Task: estimate the r2SCAN result for orthorhombic Rb2ZnAlAs2Br (Cmme).
Answer: magnetic moment 0.0 Bohr magnetons per atom